Task: estimate the LAK on r2SCAN geometries result for a Ga atom (bonded to 5 O; 3.65 Å from the defect) at an O vacancy with two H 3.9 and 4.1 Å away (charge 0; as two H on metals; the missing O was bonded to 3 Ga; the metals nearest to the vacant site are Ga at 2.1 Å, Ga at 2.1 Å, Ga at 2.8 Å, Ga at 2.9 Å and Ga at 2.9 Å) in amorphous indium-gallium oxide (1:5 In:Ga) (remark: such values missed their lab check; a learned potential made the glass; includes a lasting rearrangement of the glass; the sign means little, as η is near 1).
Answer: ⁷¹Ga quadrupolar coupling constant C_Q -11.0 MHz

Q: What does HSE06 on r2SCAN geometries give for a Ga atom (bonded to 4 O; to 6 O without the defect; 3.90 Å from the defect) at interstitial H (charge -1; as a hydroxyl; nearest metals Ga at 2.4 Å, Ga at 2.6 Å, Ga at 2.6 Å, Ga at 2.7 Å and Ga at 2.8 Å) in amorphous Ga2O3 (remark: such values missed their lab check; a learned potential made the glass; metals trap two of the electrons; includes a lasting rearrangement of the glass)?
A: The ⁷¹Ga quadrupolar coupling constant C_Q is 28.8 MHz.

Q: What does HSE06 on r2SCAN geometries give for a Ga atom (with a share of the trapped electrons; neighbours O at 1.90, 1.93 and 2.04 Å; nearest metal Ga at 2.51 Å; 2.11 Å from the defect) at an O vacancy holding one H (charge -1; as H on metal; the missing O was bonded to 3 Ga; nearest metals Ga at 1.6 Å, Ga at 2.1 Å, Ga at 2.2 Å, Zn at 3.2 Å and Ga at 3.6 Å) in amorphous gallium-zinc oxide (5:1 Ga:Zn) (remark: such values missed their lab check; a learned potential made the glass; metals trap two of the electrons)?
A: The ⁷¹Ga quadrupolar coupling constant C_Q is 34.6 MHz and the η (EFG) is 0.25.

Q: What does HSE06 on r2SCAN geometries give for a Ga atom (bonded to 4 O; to 5 O without the defect; 1.93 Å from the defect) at an O vacancy (charge +2; the missing O was bonded to 3 Ga; nearest metals Ga at 1.9 Å, Ga at 2.2 Å, Ga at 2.6 Å, In at 2.8 Å and Ga at 3.1 Å) in amorphous indium-gallium oxide (1:2 In:Ga) (remark: such values missed their lab check; a learned potential made the glass; includes a lasting rearrangement of the glass)?
A: The ⁷¹Ga quadrupolar coupling constant C_Q is -9.1 MHz.